First-principles data

PBEsol run on CaMg2Bi2 in P-3m1, No. 164, uniaxial ε_[1-100] = +1%, ε_⊥ = 0 finished: calculated lowest direct bandgap = 0.437 eV
PBE+D3(BJ) run on Zr2S2TeSe in P3m1, No. 156 finished: ΔH_f = -1.39 eV/atom